Simulation summary

RPBE//rev-vdW-DF2 run on the reaction Rh(acac)(cod)* → Rh(cyclo[CH2CH2CHCHCH2CHCHCH])(acac)* + H* on Rh(211) precovered with 11.2 H per nm², 1.78 nm² cell, acac: acetylacetonate, cod: 1,5-cyclooctadiene (remark: the clean surface was searched harder than the layer; it binds differently on the clean surface) finished: energy of the transition state less that on the clean surface, both relative to the gas = 1.71 eV